Simulation summary

Formula	Space group	System	Method	Result	observed
Li3AgCl4	I-42m	-	SevenNet-0 (machine-learned potential)	G_Hill 7.28 GPa; aggregate Young's modulus Y (VRH) 19.84 GPa; elastic modulus C11 29.41 GPa; elastic modulus C12 21.32 GPa; elastic modulus C13 21.18 GPa; elastic modulus C33 29.31 GPa	-
InGaAg₂S₄	I4̄	-	r2SCAN	G_Hill 17.03 GPa; aggregate Young's modulus Y (VRH) 46.89 GPa; elastic modulus C11 79.29 GPa; elastic modulus C12 57.07 GPa; elastic modulus C13 56.47 GPa	-
Y₂S₂Se	Immm	-	PET-OMAD-S (machine-learned potential)	G_Hill 25.88 GPa; aggregate Young's modulus Y (VRH) 66.83 GPa; Poisson's ratio (Hill) 0.291; v_L (polycrystal) 4.688 km s⁻¹; isotropic aggregate V_S 2.544 km s⁻¹; Debye temperature (elastic) 282.9 K	-
V2Pd5Pt	I4/mmm	-	SevenNet-0 (machine-learned potential)	G_Hill 58.53 GPa; aggregate Young's modulus Y (VRH) 157.2 GPa; maximum zone-centre phonon frequency ω_max of the modelled cell 219.6 cm-1; enthalpy of mixing ΔH_mix from the Pm3̄m end members VPt₃ and VPd₃ -9.524 meV/atom; Poisson's ratio (Hill) 0.343; v_L (polycrystal) 4.604 km s⁻¹	-
InGa2Bi3	I-4m2	-	PET-OMAD-S (machine-learned potential)	G_Hill 15.18 GPa; aggregate Young's modulus Y (VRH) 40.15 GPa; elastic modulus C11 61.18 GPa; elastic modulus C12 20.05 GPa; elastic modulus C13 31.69 GPa; elastic modulus C33 50.55 GPa	-
ZnAgSr₂	Amm2	-	PET-OMAD-S (machine-learned potential)	G_Hill 11.78 GPa; aggregate Young's modulus Y (VRH) 30.86 GPa; Poisson's ratio (Hill) 0.310; v_L (polycrystal) 2.990 km s⁻¹; isotropic aggregate V_S 1.570 km s⁻¹; Debye temperature (elastic) 167.7 K	-
chalcopyrite MgSiAs2	I-42d	-	r2SCAN	G_Hill 32.62 GPa; aggregate Young's modulus Y (VRH) 84.09 GPa; elastic modulus C11 106.8 GPa; elastic modulus C12 46.21 GPa; elastic modulus C13 54.63 GPa; elastic modulus C33 77.66 GPa	-
Li₂RbF₃	Immm	-	PBEsol	G_Hill 17.37 GPa; aggregate Young's modulus Y (VRH) 46.57 GPa; Poisson's ratio (Hill) 0.341; v_L (polycrystal) 4.493 km s⁻¹; isotropic aggregate V_S 2.208 km s⁻¹	-
CaWO4	P2/c	-	PET-OMAD-S (machine-learned potential)	G_Hill 33.44 GPa; aggregate Young's modulus Y (VRH) 88.09 GPa; energy relative to the I41/a phase 7.66 meV/atom; Poisson's ratio (Hill) 0.317; v_L (polycrystal) 4.460 km s⁻¹; isotropic aggregate V_S 2.307 km s⁻¹	CaWO4 (I41/a): Young's modulus 96 GPa; CaWO4 (tetragonal, I41/a): shear modulus 37.18 GPa (295 K, Hill average of measured adiabatic single-crystal elastic constants), Poisson's ratio 0.299 (293 K, Hill average of single-crystal elastic constants), longitudinal speed of sound 4.553 km/s (295 K, Hill average of measured adiabatic single-crystal elastic constants), transverse speed of sound 2.466 km/s (293 K, Hill average of measured adiabatic single-crystal elastic constants)
CuAgRuTa	Pmmm	-	MACE-MPA-0 (machine-learned potential)	G_Hill 51.92 GPa; aggregate Young's modulus Y (VRH) 141.7 GPa; Poisson's ratio (Hill) 0.364; v_L (polycrystal) 4.410 km s⁻¹; isotropic aggregate V_S 2.037 km s⁻¹; Debye temperature (elastic) 276.8 K	-
SnAuNi₂	I4/mmm	-	PET-OMat-S (machine-learned potential)	G_Hill 35.14 GPa; aggregate Young's modulus Y (VRH) 97.53 GPa; elastic modulus C11 162.9 GPa; elastic modulus C12 135.4 GPa; elastic modulus C13 135.9 GPa; elastic modulus C33 161.7 GPa	-
ZnSr₂	I4/mmm	-	HSE06	G_Hill 12.75 GPa; aggregate Young's modulus Y (VRH) 30.66 GPa; elastic modulus C11 41.12 GPa; elastic modulus C12 4.46 GPa; elastic modulus C13 8.58 GPa; elastic modulus C33 29.80 GPa	-
In₃AlPAsSb₂	Cm	-	MACE-MPA-0 (machine-learned potential)	G_Hill 19.52 GPa; aggregate Young's modulus Y (VRH) 51.59 GPa; maximum zone-centre phonon frequency ω_max of the modelled cell 312.0 cm-1; enthalpy of mixing ΔH_mix from the Cm end members In₄PAsSb₂ and Al₄PAsSb₂ 25.82 meV/atom; Poisson's ratio (Hill) 0.321; theoretical Vickers hardness (H_v, empirical model) 2.948 GPa	-
In₅PAs₃Sb	Imm2	-	PET-OMAD-S (machine-learned potential)	G_Hill 23.99 GPa; aggregate Young's modulus Y (VRH) 62.48 GPa; Poisson's ratio (Hill) 0.302; theoretical Vickers hardness (H_v, empirical model) 3.623 GPa; v_L (polycrystal) 3.931 km s⁻¹; isotropic aggregate V_S 2.092 km s⁻¹	-
Al₄GaAs₂Sb₃	I4̄m2	-	PET-OMAD-S (machine-learned potential)	G_Hill 29.46 GPa; aggregate Young's modulus Y (VRH) 74.89 GPa; elastic modulus C11 98.15 GPa; elastic modulus C12 22.78 GPa; elastic modulus C13 42.07 GPa; elastic modulus C33 80.41 GPa	-
TiHf₂Sb	P4/mmm	-	PET-OMat-S (machine-learned potential)	G_Hill 49.46 GPa; aggregate Young's modulus Y (VRH) 129.3 GPa; elastic modulus C11 149.5 GPa; elastic modulus C12 111.1 GPa; elastic modulus C13 71.24 GPa; elastic modulus C33 199.4 GPa	-
CsScSSe	R3m	-	PBEsol	G_Hill 26.76 GPa; aggregate Young's modulus Y (VRH) 67.32 GPa; elastic modulus C11 78.28 GPa; elastic modulus C12 28.46 GPa; elastic modulus C13 25.51 GPa	-
Cd3HgBe2Te6	P3m1	-	SevenNet-0+D3(BJ) (machine-learned potential)	G_Hill 10.57 GPa; aggregate Young's modulus Y (VRH) 29.48 GPa; elastic modulus C11 59.90 GPa; elastic modulus C12 36.93 GPa; elastic modulus C13 36.41 GPa; elastic modulus C33 86.95 GPa	-
ScYCSe	P6̄m2	-	PET-OMAD-S (machine-learned potential)	G_Hill 75.87 GPa; aggregate Young's modulus Y (VRH) 183.6 GPa; elastic modulus C11 195.4 GPa; elastic modulus C12 58.40 GPa; elastic modulus C13 56.24 GPa; elastic modulus C33 217.0 GPa	-
Mg₃GeO	Pm3̄m	-	HSE06	G_Hill 67.95 GPa; aggregate Young's modulus Y (VRH) 161.3 GPa; elastic modulus C11 176.4 GPa; elastic modulus C12 40.79 GPa; elastic modulus C44 68.06 GPa; Poisson's ratio (Hill) 0.187	-
SnPd₂Au	P4/mmm	-	PET-OMat-S (machine-learned potential)	G_Hill 29.43 GPa; aggregate Young's modulus Y (VRH) 82.27 GPa; elastic modulus C11 162.5 GPa; elastic modulus C12 109.6 GPa; elastic modulus C13 126.8 GPa; elastic modulus C33 157.8 GPa	-
marcasite-type FeSe₂	Pnnm	at p = 8 GPa	r2SCAN	G_Hill 116.1 GPa; aggregate Young's modulus Y (VRH) 281.6 GPa; Poisson's ratio (Hill) 0.212; v_L (polycrystal) 6.465 km s⁻¹; isotropic aggregate V_S 3.907 km s⁻¹	-
Sn₃Zn₈GeO₁₆	Cm	-	MACE-MPA-0 (machine-learned potential)	G_Hill 44.71 GPa; aggregate Young's modulus Y (VRH) 121.2 GPa; maximum zone-centre phonon frequency ω_max of the modelled cell 662.0 cm-1; enthalpy of mixing ΔH_mix from the Imma end members Zn₂GeO₄ and Zn₂SnO₄ 1.265 meV/atom; Poisson's ratio (Hill) 0.355; v_L (polycrystal) 5.749 km s⁻¹	-
GaIn₃Sb₂As₂	P3m1	-	PET-MAD-S 1.6 (machine-learned potential)	G_Hill 23.84 GPa; aggregate Young's modulus Y (VRH) 61.60 GPa; elastic modulus C11 79.43 GPa; elastic modulus C12 34.38 GPa; elastic modulus C13 28.32 GPa; elastic modulus C33 104.8 GPa	-